Pb6B10O21 [P-1, triclinic], N_O center, 2i site at (0.26, 0.68, 0.89)
functional: r²SCAN with HSE06 band edges
remark: further charges may be stable
no-phonon line energy for electron trapping by the defect in charge state 0: 2.59 eV
E_rel (e⁻ capture at q = 0): 1.42 eV
mean phonon energy of the q → q − 1 electron-capture transition with q = 0: 92 meV
classical activation energy for non-radiative electron capture by a centre of charge 0: 0.24 eV
vertical emission energy for radiative electron capture by the 0 state: 1.17 eV
PL band width W(300 K) for electron capture by the 0 state: 0.87 eV

O1-NiO2 [P-3m1], interstitial H
functional: r²SCAN+rVV10 with HSE06 band edges
remark: further charges may be stable
0–0 transition energy for hole capture starting from charge state 0: 2.08 eV
Franck–Condon shift for hole capture at charge 0: 0.36 eV
average phonon energy for hole capture in charge state 0: 58 meV
lower bound on the HR factor for hole capture at charge 0: 6.2
ΔEb (classical, nonradiative hole capture, q = 0): 2.08 eV
emission peak energy for radiative hole capture in charge state 0: 1.72 eV

hafnium pyrovanadate [Pa-3, cubic], Si_V center
functional: r²SCAN with HSE06 band edges
remark: further charges may be stable
no-phonon line energy for electron trapping by the defect in charge state 0: 2.75 eV
E_rel (e⁻ capture at q = 0): 1.17 eV
mean phonon energy of the q → q − 1 electron-capture transition with q = 0: 65 meV
lower-bound Huang-Rhys factor for capture of an electron by the defect with charge 0: 18.1
classical activation energy for non-radiative electron capture by a centre of charge 0: 0.53 eV
vertical emission energy for radiative electron capture by the 0 state: 1.58 eV

SrAl2Sb2O7 [R32, rhombohedral], N_O center, 18f (-0.0, 0.61, 0.07)
functional: r²SCAN with HSE06 band edges
no-phonon line energy for electron trapping by the defect in charge state 0: 2.33 eV
E_rel (e⁻ capture at q = 0): 0.96 eV
mean phonon energy of the q → q − 1 electron-capture transition with q = 0: 58 meV
lower-bound Huang-Rhys factor for capture of an electron by the defect with charge 0: 16.7
classical activation energy for non-radiative electron capture by a centre of charge 0: 0.49 eV
vertical emission energy for radiative electron capture by the 0 state: 1.37 eV

breyite (calcium metasilicate), V_O center, 2i site at (0.41, 0.38, 0.41)
functional: r²SCAN with HSE06 band edges
remark: further charges may be stable
0–0 transition energy for hole capture starting from charge state +1: 3.32 eV
Franck–Condon shift for hole capture at charge +1: 3.02 eV

NaZnP [P4/nmm, tetragonal], O_P center
functional: r²SCAN with HSE06 band edges
remark: further charges may be stable
0–0 transition energy for hole capture starting from charge state -1: 1.17 eV
Franck–Condon shift for hole capture at charge -1: 0.38 eV
average phonon energy for hole capture in charge state -1: 28 meV
lower bound on the HR factor for hole capture at charge -1: 13.5
ΔEb (classical, nonradiative hole capture, q = -1): 0.40 eV
emission peak energy for radiative hole capture in charge state -1: 0.79 eV

tetragonal magnesium fluoride, F_i center
functional: r²SCAN with HSE06 band edges
no-phonon line energy for electron trapping by the defect in charge state 0: 6.28 eV
E_rel (e⁻ capture at q = 0): 2.56 eV
vertical emission energy for radiative electron capture by the 0 state: 3.72 eV
PL band width W(300 K) for electron capture by the 0 state: 1.04 eV

triclinic silver dimolybdate, Er substitutional on Ag, Wyckoff 2i, at 0.23 0.73 0.54 in direct coordinates
functional: r²SCAN with HSE06 band edges
remark: further charges may be stable
0–0 transition energy for hole capture starting from charge state +1: 2.15 eV
Franck–Condon shift for hole capture at charge +1: 0.61 eV
average phonon energy for hole capture in charge state +1: 73 meV
ΔEb (classical, nonradiative hole capture, q = +1): 0.98 eV
emission peak energy for radiative hole capture in charge state +1: 1.54 eV
PL FWHM (300 K, hole capture, initial charge +1): 0.53 eV